SnRu2SeS2 (No. 7) (+2% strain applied along the [010] axis) was studied in GGA-PBEsol, where its longest S bond length in the first coordination shell equals 2.550 angstrom and its mean lateral strain ε_lat equals -0.497 %. Pb4SSeTe2 (No. 12) (-1.5% strain applied along the [100] axis) was studied in LDA, where its longest S bond length in the first coordination shell equals 2.959 angstrom and its mean lateral strain ε_lat equals 0.530 %. Within r2SCAN+D3(BJ), TiSnS4 (Cm) (-2% biaxial strain in the (100) plane) is found to have a longest S bond length in the first coordination shell of 2.586 angstrom and a (100) out-of-plane strain of 1.253 %. Within GGA-PBE, W3HfS4O4 (No. 65) is found to have a longest S bond length in the first coordination shell of 2.473 angstrom. Zn3HgS3Te (No. 8) (-1.5% strain applied along the [001] axis) was studied in GGA-PBEsol, where its longest S bond length in the first coordination shell equals 2.550 angstrom and its mean lateral strain ε_lat equals 0.440 %. HgZnS2 (Cm) (-1.5% biaxial strain in the (010) plane) was studied in r²SCAN, where its longest S bond length in the first coordination shell equals 2.548 angstrom and its (010) out-of-plane strain equals 1.641 %. Within GGA-PBE, In4S5Se (No. 5) (at 2 gigapascals) is found to have a longest S bond length in the first coordination shell of 2.767 angstrom and a dilatation ΔV/V of -2.709 %. ReMoS4 (No. 12) (+1% strain applied along the [001] axis) was studied in r2SCAN+D3(BJ), where its longest S bond length in the first coordination shell equals 2.458 angstrom and its mean lateral strain ε_lat equals -0.204 %. Within r²SCAN, ZnBeSTe (No. 8) ((001) biaxial strain, ε = -1.6%) is found to have a longest S bond length in the first coordination shell of 2.360 angstrom and a (001) out-of-plane strain of 1.270 %. Within rev-vdW-DF2, Sn4S3Se (No. 44) (-3% strain applied along the [100] axis) is found to have a longest S bond length in the first coordination shell of 2.925 angstrom and a mean lateral strain ε_lat of 0.905 %. Within GGA-PBEsol, WOS (No. 65) (+1% strain applied along the [100] axis) is found to have a longest S bond length in the first coordination shell of 2.370 angstrom and a mean lateral strain ε_lat of -0.239 %. Within PBE+D3(BJ), PtSSe (No. 12) ((010) biaxial strain, ε = +3%) is found to have a longest S bond length in the first coordination shell of 2.421 angstrom and a (010) out-of-plane strain of -1.385 %. Within PBE+D3(BJ), MoSTe (No. 8) (+3% strain applied along the [001] axis) is found to have a longest S bond length in the first coordination shell of 2.424 angstrom and a mean lateral strain ε_lat of -0.826 %. Ag6GeCrS8 (Pm) (-2% biaxial strain in the (010) plane) was studied in GGA-PBEsol, where its longest S bond length in the first coordination shell equals 2.492 angstrom and its (010) out-of-plane strain equals 2.835 %. PtZrS4 (No. 12) ((100) biaxial strain, ε = -0.75%) was studied in PBE+D3(BJ), where its longest S bond length in the first coordination shell equals 2.560 angstrom and its (100) out-of-plane strain equals 0.568 %. MoW3S8 (No. 44) ((010) biaxial strain, ε = -1.6%) was studied in PBE+D3(BJ), where its longest S bond length in the first coordination shell equals 2.398 angstrom and its (010) out-of-plane strain equals 0.536 %.